Computed values

rhombohedral C2 Hf3 Mg1 N2 (space group No. 166) | DFT (r2SCAN) | volume 12 Å^3/atom
tetragonal Ga2 Mg1 N4 Si1 (112) (space group No. 121) | DFT (r2SCAN) (remark: may be polar) | surface energy 2.8 J/m2
V3Se4 (space group P63/m) | DFT-PBEsol | B0 83 GPa
cubic ordered Hf0.5Ti0.5Ru (110) (space group No. 225) | RPBE | ΔE_ads(CO) at the RPBE level -2.03 eV
Pb2RuIrO7 (space group Imma) | DFT (r2SCAN) | volume 12 Å^3/atom
Mg2SnSiP4 (space group I-4) | hybrid DFT (HSE06) | calculated minimum direct band gap 2.33 eV | calculated E_gap with SO coupling 2.32 eV | crystal density 2.90 g/cc | E_compound − E_competing phases 5 meV atom⁻¹
Sc4HfSiO4(AsO4)4 (space group I41/a), (110) surface | DFT (r2SCAN) | surface energy 0.9 J/m2
monoclinic Ce1 N2 (space group No. 15) | DFT (r2SCAN) | magnetization M 0.0 μ_B/atom